InS [I4/mmm], (211) surface by DFT-r2SCAN -> ionization energy 5.2 eV